* Rb₆OBr₃ [No. 167]: r2SCAN+rVV10 electrons outside the atoms per formula unit 0.42
* Cr₄MgO₈ [No. 166]: hybrid DFT (HSE06) sizes of the largest moments within atomic spheres (Cr) 2.59 μB, sizes of the largest moments within atomic spheres (O) 0.23 μB
* PtRhNi₂ [No. 119]: r2SCAN + spin-orbit coupling orbital moments (spins along c, Pt) 0.101 μB, orbital moments (spins along a, Rh) 0.058 μB, orbital moments (spins along a, Pt) 0.105 μB
* V(C₄O₄)(OH)·3H₂O [No. 2]: r2SCAN + spin-orbit coupling orbital moments (spins along [0.88 1 0.52], V) -0.033 μB, orbital moments (spins along [0.34 −0.77 1], V) -0.031 μB
* La(111) bonded to KBr(001) (rock salt structure): r2SCAN+rVV10 spacing 3.50 Å
* HgCd4Te5 [R3m]: r2SCAN + spin-orbit coupling (remark: The undoped crystal's own electrons and holes change the coefficient by 10 μV/K or more up to 10¹⁸ per cm³ at 600 K and up to 10¹⁹ at 900 K, and the second set's often at heavier doping and lower temperature too. Those values, of which some even have their sign reversed, hang on the gap, and on giving electrons and holes the same relaxation time. r2SCAN usually makes a gap too narrow. HSE06 gives these bands a gap of 0.75 eV) undoped Seebeck coefficient (c, 300 K) -673 μV/K, undoped Seebeck coefficient (c, 600 K) -325 μV/K, undoped Seebeck coefficient (c, 900 K) -210 μV/K
* LaFe6Si6 [P6/mmm]: r2SCAN + spin-orbit coupling orbital moments (spins along c, Fe) 0.052 μB, orbital moments (spins along a, Fe) 0.053 μB
* Y₈C₅ [No. 12]: DFT (r2SCAN) plasma frequency 0.77 eV, rms Fermi velocity 1.96 ×10⁵ m/s, resistivity times mean free path 175 ×10⁻¹⁶ Ω m², lowest plasma frequency 0.61 eV, highest plasma frequency 0.96 eV, resistivity times mean free path along best axis 122 ×10⁻¹⁶ Ω m²
* CoFeMg₂Ge₂ [No. 72]: DFT (r2SCAN) spin wave stiffness 2690 meV Å², exchange stiffness 11 pJ/m
* Ru₃Y₂Si [No. 166]: r2SCAN + spin-orbit coupling orbital moments (spins along c, Ru) 0.058 μB, orbital moments (spins along a, Ru) 0.046 μB
* half-Heusler NiTiSb: MS2 spin moment of Ti 0.00 μB
* ZnBa₃ON₂ [No. 123], Pm at the Ba position, site 2h at 0.5 0.5 0.28, in the growth that favours it most: r2SCAN with HSE06 band edges (remark: further charges may be stable) formation energy with Fermi level at valence band top (charge +1) -0.40 eV, formation energy with Fermi level at valence band top (charge 0) 0.89 eV
* CrCuTl₂S₄ [No. 70]: r2SCAN + spin-orbit coupling magnetic anisotropy constant 0.10 MJ/m³, magnetic anisotropy energy 0.12 meV per magnetic atom
* TaYbBa₂O₆ [No. 148]: DFT (r2SCAN) formation energy -3.38 eV per atom
* Bi₃AgSr₃ [No. 12]: r2SCAN+rVV10 states at Fermi level with spin-orbit coupling 0.19 per eV per atom
* 1L-SnSe on a Ru(0001) electrode: r2SCAN+rVV10 (remark: the sheet didn't stay whole) spacing 2.006 Å
* Ir₄HfY₃ [No. 123]: DFT (r2SCAN) field gradient Vzz (Hf) 1.46 ×10²¹ V/m², field gradient's asymmetry (Hf) 0.00, quadrupole coupling size (Hf) 119 MHz, highest NQR line (Hf) 25.6 MHz
* Ti₂Ba₃O₇ [No. 42], O self-interstitial: r2SCAN with HSE06 band edges (remark: further charges may be stable) zero phonon line (electron capture at charge -1) 1.95 eV
* MnCr₂V₃ [No. 123]: r2SCAN + spin-orbit coupling orbital moments (spins along c, Cr) -0.007 μB, orbital moments (spins along c, Mn) 0.011 μB, orbital moments (spins along a, Cr) -0.007 μB, orbital moments (spins along a, Mn) 0.011 μB
* IrCo₃Hf₄ [No. 166], recoil-free γ-ray resonance absorption by iridium-193: DFT (r2SCAN) quadrupole splitting (Ir) -0.32 mm/s, field gradient Vzz (Ir) -2.10 ×10²¹ V/m², field gradient's asymmetry (Ir) 0.00
* Ca2Ir2P [C2/c]: DFT (r2SCAN) quadrupole coupling size (Ir) 745 MHz, highest NQR line (Ir) 419 MHz
* ZrSeS [No. 156]: HSE06 + spin-orbit coupling undoped Seebeck coefficient (600 K) 56 μV/K
* 4H-SiC [P63mc], electrons: HSE06 + spin-orbit coupling Seebeck coefficient at 300 K (doping 1e+20 per cm³) -108 μV/K
* LuTlTe₂ [No. 166]: r2SCAN + spin-orbit coupling (remark: The undoped crystal's own electrons and holes change the coefficient by 10 μV/K or more up to 10¹⁸ per cm³ at 900 K, and the second set's often at heavier doping and lower temperature too. Those values hang on the gap, and on giving electrons and holes the same relaxation time. r2SCAN usually makes a gap too narrow. HSE06 gives these bands a gap of 0.79 eV) undoped Seebeck coefficient (a, 300 K) 83 μV/K, undoped Seebeck coefficient (a, 600 K) -6 μV/K, undoped Seebeck coefficient (c, 300 K) 881 μV/K